Simulation summary

r2SCAN predicts that a neutral vacant Al site in D03 Cu₃Al (at the Al-rich extreme) has a ΔEf of 1.23 eV.